DFT results

We ran PET-OMat, harmonic, on a structure that the potential relaxed and DFT didn't on monoclinic Sc2Re in Pm and found that its wavenumber of the lowest-lying q = 0 optical phonon computed with an ML potential (negative for an unstable mode) is 11 cm⁻¹, its highest Γ-point phonon frequency without LO-TO splitting (machine-learning potential) is 269 cm⁻¹, its MLIP-predicted frequency of the softest cell-doubling mode (negative for an unstable mode) is -25 cm⁻¹, its largest imaginary phonon frequency from a machine-learning potential (given as negative, 0 if none) is -25 cm⁻¹ and its phonon ω_max (MLIP) is 269 cm⁻¹.
We ran PET-MAD, harmonic, on a structure that the potential relaxed and DFT didn't on monoclinic Zn2GaO3(NO3) in P21/c and found that its wavenumber of the lowest-lying q = 0 optical phonon computed with an ML potential (negative for an unstable mode) is 58 cm⁻¹, its highest Γ-point phonon frequency without LO-TO splitting (machine-learning potential) is 1583 cm⁻¹, its MLIP-predicted frequency of the softest cell-doubling mode (negative for an unstable mode) is 21 cm⁻¹, its largest imaginary phonon frequency from a machine-learning potential (given as negative, 0 if none) is 0 cm⁻¹, its phonon ω_max (MLIP) is 1614 cm⁻¹ and its first moment of the normalised phonon DOS from a machine-learned potential is 437 cm⁻¹.
We ran PET-MAD, harmonic, on a structure that the potential relaxed and DFT didn't on orthorhombic SnNbF6 in Cmce and found that its wavenumber of the lowest-lying q = 0 optical phonon computed with an ML potential (negative for an unstable mode) is 49 cm⁻¹, its highest Γ-point phonon frequency without LO-TO splitting (machine-learning potential) is 568 cm⁻¹, its MLIP-predicted frequency of the softest cell-doubling mode (negative for an unstable mode) is 29 cm⁻¹, its largest imaginary phonon frequency from a machine-learning potential (given as negative, 0 if none) is 0 cm⁻¹, its phonon ω_max (MLIP) is 568 cm⁻¹ and its first moment of the normalised phonon DOS from a machine-learned potential is 266 cm⁻¹.
We ran PET-MAD, harmonic, on a structure that the potential relaxed and DFT didn't on Sr3SnOSe4 in Pca21 and found that its wavenumber of the lowest-lying q = 0 optical phonon computed with an ML potential (negative for an unstable mode) is 39 cm⁻¹, its highest Γ-point phonon frequency without LO-TO splitting (machine-learning potential) is 615 cm⁻¹, its MLIP-predicted frequency of the softest cell-doubling mode (negative for an unstable mode) is 26 cm⁻¹, its largest imaginary phonon frequency from a machine-learning potential (given as negative, 0 if none) is 0 cm⁻¹, its phonon ω_max (MLIP) is 617 cm⁻¹ and its first moment of the normalised phonon DOS from a machine-learned potential is 151 cm⁻¹.